Simulation summary

We ran r2SCAN shifted to the HSE06 gap on Li3Y2PuSe6 in C2/m and found that its refractive index at long wavelengths is 2.36, its electronic permittivity is 5.57, its refractive index at 589 nm is 2.48, its birefringence at long wavelengths is 0.126, its birefringence at 589 nm is 0.165 and its onset of direct absorption at 1 per μm is 2.68 eV.
When Y3Co2Si7 in Cmmm is calculated with DFT (r2SCAN), the electrons per atom (filled shells, Y 4d) is 2.4, the band centre from the Fermi level (filled shells, Y 4d) is -3.14 eV, the electrons per atom (filled shells, Co 3d) is 8.1, the band centre from the Fermi level (filled shells, Co 3d) is -2.29 eV, the electrons per atom (filled shells, Si 3p) is 2.7 and the band centre from the Fermi level (filled shells, Si 3p) is -3.67 eV.
When Sr3GeO5 in I4cm is calculated with DFT (r2SCAN), the mean Bader basin volume (Sr) is 16.5 Å³, the mean Bader basin volume (Ge) is 7.7 Å³ and the mean Bader basin volume (O) is 15.2 Å³.
When ordered Cs0.25Rb0.5K0.25Au in R-3m is calculated with DFT (r2SCAN), the electrons per atom (filled shells, Cs 5p) is 6.0, the band centre from the valence band top (filled shells, Cs 5p) is -9.11 eV, the electrons per atom (filled shells, Rb 4p) is 6.0, the band centre from the valence band top (filled shells, Rb 4p) is -11.66 eV, the electrons per atom (filled shells, K 3p) is 6.0 and the band centre from the valence band top (filled shells, K 3p) is -14.40 eV.
When YPd2Cu2Ag in Imm2 is calculated with DFT (r2SCAN) (remark: metallic, and in good metals electrons carry most of the heat), the bulk over shear modulus is 2.48, the longitudinal sound speed is 4.68 km/s, the transverse sound speed is 2.39 km/s, the mean sound speed is 2.68 km/s, the Debye temperature is 316 K and the minimum lattice thermal conductivity is 0.82 W/(m K).
When Na2Li2IrO4 in C2/m is calculated with DFT (r2SCAN), the site moments (Ir) is 0.48 μB.
When Pt3Bi4 in C2/m is calculated with r2SCAN+rVV10, the permittivity at 633 nm (ε1) is -13 and the permittivity at 633 nm (ε2) is 22.
We ran DFT (r2SCAN) on Sr3Pt2Ge4 in C2/m and found that its elastic constant (C44) is 34.0 GPa, its elastic constant (C55) is 52.2 GPa, its elastic constant (C66) is 33.5 GPa, its elastic constant (C15) is -11.4 GPa, its elastic constant (C25) is -18.9 GPa and its elastic constant (C35) is -24.0 GPa.
When ordered Zr0.5Ti0.5NiSn in Pm is calculated with r2SCAN + SOC, the valence spin splitting is 0.00 meV, the conduction spin splitting is 0.00 meV and the conduction spin splitting coefficient α is 0.17 eV Å.
We ran DFT (r2SCAN) on ScMoC2 in P6_3/mmc and found that its plasma frequency is 4.34 eV, its rms Fermi velocity is 3.34 ×10⁵ m/s, its resistivity times mean free path is 9.50 ×10⁻¹⁶ Ω m², its lowest plasma frequency is 2.88 eV, its highest plasma frequency is 4.92 eV and its resistivity times mean free path along best axis is 7.15 ×10⁻¹⁶ Ω m².
When KGaZrBr6 in P-31c is calculated with r2SCAN+rVV10, the hole mass (in the ab plane) is 7.0 m_e and the hole mass (along c) is 18 m_e.
When La6Co3Cu in P2_1/m is calculated with DFT (r2SCAN), the volume is 27 Å³ per atom.
When KNaZnH4 in P2_1/m is calculated with r2SCAN shifted to the HSE06 gap, the refractive index at long wavelengths is 1.72, the electronic permittivity is 2.97, the refractive index at 589 nm is 1.77, the birefringence at long wavelengths is 0.012, the birefringence at 589 nm is 0.016 and the Abbe number is 24.
When Ca4La2Bi3O2 in I4/mmm is calculated with r2SCAN+rVV10, the shear modulus is 34.5 GPa, the Young's modulus is 85.4 GPa, the Poisson ratio is 0.24, the density is 6.20 g/cm³, the hydrostatic bulk modulus is 54.6 GPa and the universal anisotropy index is 0.73.
When Ba3Ti20O40 in C2/m is calculated with r2SCAN+U, the mean Bader basin volume (Ba) is 26.3 Å³, the mean Bader basin volume (Ti) is 7.1 Å³ and the mean Bader basin volume (O) is 13.4 Å³.
We ran r2SCAN+rVV10 on Ag2GaTe3 in Cc and found that its field gradient Vzz (Ga) is -2.24 ×10²¹ V/m², its field gradient's asymmetry (Ga) is 0.86, its quadrupole coupling size (Ga) is 9.27 MHz and its highest NQR line (Ga) is 5.18 MHz.